First-principles data

| Formula | Symmetry | Functional | Result | observed |
|---|---|---|---|---|
| MoSe3 | #38 | HSE06 | calculated least direct gap 0.78 eV | - |
| Cd2TeI2 | #156 | HSE06 | calculated least direct gap 1.30 eV | - |
| LiNaTe | #62 | HSE06 | calculated least direct gap 3.17 eV | - |
| RbMgIBr2 | P4/mbm | HSE06 | calculated least direct gap 3.89 eV | - |
| RbTeF5 | #46 | HSE06 | calculated least direct gap 6.84 eV | - |
| KN3 | #166 | HSE06 | calculated least direct gap 6.07 eV | - |
| Ta2Hf3O11 | #14 | HSE06 | calculated least direct gap 5.09 eV; density 9.49 g/cm³; energy above competing phases 29 meV/atom | - |
| NaMn2SbO6 | C2/m | HSE06 | calculated least direct gap 2.38 eV | - |
| TlI | I41md | HSE06 | calculated least direct gap 3.24 eV | TlI (Cmcm): band gap = 2.8 eV |
| Cd3Lu4O9 | #12 | HSE06 | calculated least direct gap 3.69 eV | - |
| Sn2InLi | #19 | HSE06 | calculated least direct gap 0.95 eV | - |
| Be2CaP2 | #164 | HSE06 | calculated least direct gap 2.16 eV; density 2.50 g/cm³ | - |